Computed values

At the SevenNet-l3i5 (machine-learned potential) level, In2GaAs3 (No. 44) (under biaxial strain of +2% in the (001) plane, other dimensions fixed) shows a lowest optical phonon frequency at Γ (imaginary shown as negative) of 59.14 cm^-1.

Experimentally, CdAl2S4 (tetragonal, I-4) has a band gap of 4.2 eV (approximate). At the HSE06@PBE level, spinel cadmium aluminum sulfide (No. 227) shows a computed bandgap energy of 3.5 eV.

At the MACE-MPA-0 (machine-learned potential) level, Zn7SSe6 (No. 44) shows a mean atomic volume of 23 Å3/atom.

In the lab, unstrained SiC (cubic, F-43m) shows a smallest direct gap of 6.0 eV (300 K). According to mBJ, 24R-carborundum (under biaxial strain of +3% in the (0001) plane, other dimensions fixed) has a computed lowest direct bandgap of 3.761 eV.

At the DFT (PBEsol) level, AuSn2In2 (No. 21) shows an E_form of -0.1 eV per atom.

According to SevenNet-0 (machine-learned potential), VCo2NiSi2 (No. 26) (+2.4% isotropic strain within the (001) plane) has an E(ε) − E(0) of 6.292 meV atom⁻¹ and an average in-plane stress (tensile positive) of 3.230 GPa.

At the DFT (r2SCAN) level, VN (P63/mmc) (started as NiAs type) shows a DOS within ~0.2 eV of E_F of 0.479 states/eV per atom and an average v_F of 2.741 10⁵ m/s.

According to DFT (PBE), Hf4Co7Ge6 (No. 229) (+2.4% isotropic strain within the (110) plane) has a computed bandgap energy of 0.0 eV.